Calculated properties

Q: What does a mean-field microkinetic model on RPBE//rev-vdW-DF2 (worse than guessing on published processes) give for thermal ALD of PtSi on Si-terminated PtSi(011) (axes b < a < c) from Pt(MeCp)(CH3)3, then SiH3CH3 (doses: 10 Pa for 2 s then 100 Pa for 10 s, with 5 s purges) (remark: this model missed its lab check; growth from the precursor alone may be false; the model has no sink for the precursor's carbon, so any that stays limits growth; saturation is unsure, as dense layers rebuild the surface; no growth of PtSi; that may be false, as this functional puts deposition too far uphill)?
A: The net Pt growth per cycle (100 °C) is 0.00 atoms/nm², the net Si growth per cycle (100 °C) is 0.00 atoms/nm², the net Pt growth per cycle (200 °C) is 0.00 atoms/nm², the net Si growth per cycle (200 °C) is 0.00 atoms/nm², the net Pt growth per cycle (400 °C) is 0.00 atoms/nm² and the net Si growth per cycle (400 °C) is 0.00 atoms/nm².